Relaxed structures from a DFT study of HCOOH adsorbed on bare Al(111)

They can include metastable forms and reference structures, such as a clean host or a free molecule. Learned potentials proposed many of the starting structures, and made any amorphous part.

A slab (Al64CH2O2), relaxed in r2SCAN+rVV10 with the first 32 atoms held:
69
Lattice="11.281 0 0 -5.6405 9.7697 0 0 0 24" pbc="T T F"
Al 0 1.628 5
Al 2.82 1.628 5
Al 5.641 1.628 5
Al 8.461 1.628 5
Al -1.41 4.071 5
Al 1.41 4.071 5
Al 4.23 4.071 5
Al 7.051 4.071 5
Al -2.82 6.513 5
Al 0 6.513 5
Al 2.82 6.513 5
Al 5.641 6.513 5
Al -4.23 8.956 5
Al -1.41 8.956 5
Al 1.41 8.956 5
Al 4.23 8.956 5
Al 1.41 0.814 7.303
Al 4.23 0.814 7.303
Al 7.051 0.814 7.303
Al 9.871 0.814 7.303
Al 0 3.257 7.303
Al 2.82 3.257 7.303
Al 5.641 3.257 7.303
Al 8.461 3.257 7.303
Al -1.41 5.699 7.303
Al 1.41 5.699 7.303
Al 4.23 5.699 7.303
Al 7.051 5.699 7.303
Al -2.82 8.141 7.303
Al 0 8.141 7.303
Al 2.82 8.141 7.303
Al 5.641 8.141 7.303
Al 5.651 0.002 9.609
Al 9.858 2.447 9.6
Al 1.379 2.457 9.585
Al -0.003 4.896 9.613
Al 2.817 4.888 9.61
Al 8.461 4.881 9.623
Al -1.405 7.33 9.617
Al 1.403 7.326 9.618
Al 4.196 7.321 9.616
Al 7.038 7.322 9.598
Al -2.834 9.763 9.579
Al 2.802 9.763 9.615
Al 5.608 9.767 9.592
Al 4.225 2.456 9.652
Al 7.032 2.471 9.686
Al 5.641 4.851 9.698
Al 2.719 1.58 11.827
Al -0.03 1.622 11.91
Al 8.462 1.629 11.9
Al -1.316 4.086 11.94
Al 1.412 4.059 11.948
Al 0.028 6.543 11.941
Al 5.628 6.54 11.874
Al -2.77 6.605 11.93
Al 4.201 8.945 11.937
Al -4.268 8.953 11.901
Al -1.416 8.983 11.935
Al 5.586 1.566 11.993
Al 4.147 4.062 12.008
Al 2.811 6.514 11.965
Al 1.404 8.963 11.973
Al 7.297 4.244 12.139
O 5.175 2.978 13.135
C 6.348 3.671 13.845
H 6.809 2.862 14.415
H 5.729 5.427 14.352
O 5.844 4.559 14.769

A slab (Al64CH2O2), relaxed in rev-vdW-DF2 with the first 32 atoms held:
69
Lattice="11.4311 0 0 -5.7155 9.8996 0 0 0 24.3192" pbc="T T F"
Al 0 1.65 5.066
Al 2.857 1.65 5.066
Al 5.716 1.65 5.066
Al 8.573 1.65 5.066
Al -1.429 4.125 5.066
Al 1.429 4.125 5.066
Al 4.286 4.125 5.066
Al 7.145 4.125 5.066
Al -2.857 6.6 5.066
Al 0 6.6 5.066
Al 2.857 6.6 5.066
Al 5.716 6.6 5.066
Al -4.286 9.075 5.066
Al -1.429 9.075 5.066
Al 1.429 9.075 5.066
Al 4.286 9.075 5.066
Al 1.429 0.825 7.4
Al 4.286 0.825 7.4
Al 7.145 0.825 7.4
Al 10.002 0.825 7.4
Al 0 3.3 7.4
Al 2.858 3.3 7.4
Al 5.716 3.3 7.4
Al 8.573 3.3 7.4
Al -1.429 5.775 7.4
Al 1.429 5.775 7.4
Al 4.286 5.775 7.4
Al 7.145 5.775 7.4
Al -2.857 8.249 7.4
Al 0 8.249 7.4
Al 2.858 8.249 7.4
Al 5.716 8.249 7.4
Al 8.569 0.005 9.722
Al -1.437 2.487 9.72
Al 1.442 2.483 9.728
Al 4.282 2.47 9.735
Al 7.131 2.488 9.722
Al -2.857 4.97 9.735
Al 5.719 4.959 9.744
Al -1.403 7.411 9.748
Al 4.29 7.409 9.729
Al -5.703 9.892 9.734
Al -2.858 9.888 9.747
Al -0.016 9.896 9.729
Al 2.838 4.957 9.804
Al -4.279 7.429 9.753
Al 1.432 7.387 9.825
Al 0.048 4.968 9.88
Al -1.482 4.096 12.045
Al 1.435 9.141 12.033
Al -0.018 1.601 12.058
Al 2.887 1.601 12.107
Al 5.716 1.659 12.071
Al 8.564 1.661 12.081
Al 4.292 4.123 12.076
Al 7.136 4.13 12.082
Al -2.847 6.589 12.125
Al 5.752 6.599 12.127
Al -4.261 9.056 12.106
Al -1.409 9.078 12.115
Al 4.31 9.104 12.068
Al 2.979 6.699 12.211
Al 1.433 3.926 12.282
Al -0.033 6.668 12.278
O 1.125 4.589 13.942
C 0.913 5.936 14.002
O 2.323 6.614 14.047
H 2.864 6.082 14.672
H 0.474 6.228 14.972

A slab (Al64CH2O2), relaxed in vdW-DF2 with the first 32 atoms held:
69
Lattice="11.5698 0 0 -5.7849 10.0198 0 0 0 24.6144" pbc="T T F"
Al 0 1.67 5.128
Al 2.892 1.67 5.128
Al 5.785 1.67 5.128
Al 8.678 1.67 5.128
Al -1.446 4.175 5.128
Al 1.446 4.175 5.128
Al 4.338 4.175 5.128
Al 7.231 4.175 5.128
Al -2.892 6.68 5.128
Al 0 6.68 5.128
Al 2.892 6.68 5.128
Al 5.785 6.68 5.128
Al -4.338 9.185 5.128
Al -1.446 9.185 5.128
Al 1.446 9.185 5.128
Al 4.338 9.185 5.128
Al 1.446 0.835 7.49
Al 4.338 0.835 7.49
Al 7.231 0.835 7.49
Al 10.124 0.835 7.49
Al 0 3.34 7.49
Al 2.892 3.34 7.49
Al 5.785 3.34 7.49
Al 8.678 3.34 7.49
Al -1.446 5.845 7.49
Al 1.446 5.845 7.49
Al 4.338 5.845 7.49
Al 7.231 5.845 7.49
Al -2.892 8.349 7.49
Al 0 8.349 7.49
Al 2.892 8.349 7.49
Al 5.785 8.349 7.49
Al 5.752 0.035 9.804
Al 1.461 2.486 9.84
Al 4.351 2.531 9.79
Al 7.267 2.505 9.793
Al -2.832 5.016 9.801
Al 5.831 5.021 9.794
Al -1.445 7.514 9.826
Al 7.228 7.502 9.833
Al -2.891 9.997 9.82
Al -1.401 2.485 9.873
Al 2.889 5.051 9.938
Al 4.278 7.476 9.916
Al 2.907 9.989 9.92
Al 5.786 9.969 9.885
Al 0.083 5.042 10.021
Al 1.408 7.53 9.995
Al 5.754 1.779 12.125
Al 7.318 4.177 12.118
Al 2.889 1.624 12.19
Al 8.715 1.715 12.222
Al -1.403 4.147 12.212
Al 4.383 4.215 12.167
Al 5.766 6.62 12.232
Al -2.91 6.673 12.174
Al -4.364 9.136 12.231
Al -1.504 9.254 12.176
Al 1.353 9.442 12.212
Al -0.047 1.532 12.344
Al 1.477 3.936 12.41
Al 4.29 9.022 12.375
Al -0.084 6.892 12.451
O 1.684 4.994 13.798
C 1.165 6.327 13.981
Al 2.513 7.853 14.131
H 0.609 6.355 14.936
O 2.93 8.5 15.69
H 2.671 8.096 16.527
